DFT results

crystal  symmetry  system  theory  remark  ionization potential (IP) [eV]  experiment
Cd₅S₂Se₂Te  I4̄m2  (100) facet, 8.6 Å thick film  PBE+D3  -  5.3  -
beta-gallium(III) selenide  -  (010) facet, 5.8 Å thick film  GGA-PBEsol  -  5.5  -
gallium phosphide  -  film with its surfaces parallel to the (110) planes, film thickness ~12 Å  GGA-PBE  -  5.3  -
Na2CdSnS4  I-42m  (001) surface, 13.1 Å film  GGA-PBE  -  6.1  -
ScAl2N3  P-3m1  (10-10) surface, 9.1 Å film  GGA-PBEsol  -  4.2  -
CSi2  P3m1  (11-20) surface, 6.4 Å film  GGA-PBEsol  -  5.0  -
ordered AlSe₀.₅S₀.₅  -  freestanding sheet  revPBE+D3(BJ)  doubtful  5.9  -
orthorhombic perovskite strontium hafnate  Pnma  (100) facet, 11.6 Å thick film  vdW-DF-C09  -  5.6  -
GeTe  -  (11-20) film, about 10 Å thick  PBE0@PBE  -  5.2  -
yttrium oxide  R3̄c  (0001) facet, 7.6 Å thick film  GGA-PBE  -  4.0  -
LiGaS2  P-3m1  (10-10) surface, 12.2 Å film  HSE06@PBE  -  6.9  -
ZrO2  Pca21  (010) surface, 10.2 Å film  LDA  -  7.1  -
wurtzite zinc selenide  P6₃mc  (101̄0) facet, 7.0 Å thick film  LDA  -  5.9  ZnSe (F-43m): ionisation energy 6.82 eV (vacuum-cleaved surface)
silica  -  film with its surfaces parallel to the (0001) planes, film thickness ~9 Å  GGA-PBE  -  8.4  -
molybdenum ditelluride  -  neutral V_Mo center in a sheet, 36 atoms per supercell  HSE06  doubtful  4.9  -
SnBiSbTe₄  -  freestanding sheet  optB88-vdW  -  4.4  -